Formula; Case; Functional; Remark; Result
p(2×2) asymmetric-dimer reconstruction of clean Ge(100); N atom (bonded to 2 N) of intact adsorbed benzotriazole, surface coverage 0.78 nm⁻²; r²SCAN ΔSCF on r²SCAN+rVV10 geometries; not checked against measurements; initial-state part of the N 1s shift (relative to N bonded to 2 N in gaseous benzotriazole) 1.88 eV
TiN(111), with a full layer of NH in the places of the next N; "N atom (in C4H12NSi; bonded to 2 C and Si) of the adsorbed product of the step N-H* + SiH2(NEt2)2 → N-SiH2(NEt2)* + HNEt2, coverage 1.08 per nm²"; r²SCAN ΔSCF on r²SCAN+rVV10 geometries; "not checked against measurements; an idealized termination; the product may have lower forms"; initial-state part of the N 1s shift (relative to N bonded to 2 C and Si in gaseous SiH2(NEt2)2, after adding the adsorbate-free surface's work function) -0.44 eV